Task: estimate the a test of r²SCAN+U's magnetic order (no splitting calculated) result for Cr2SbO6 [P42/mnm, tetragonal] (remark: not an altermagnet).
Answer: mean altermagnetic splitting in HSE06 0.000 eV

Q: What does a test of r²SCAN's magnetic order (no splitting calculated) give for NaCaY2Mn2Zr2O12 [Cc, monoclinic] (remark: not an altermagnet)?
A: The mean altermagnetic splitting in HSE06 is 0.000 eV.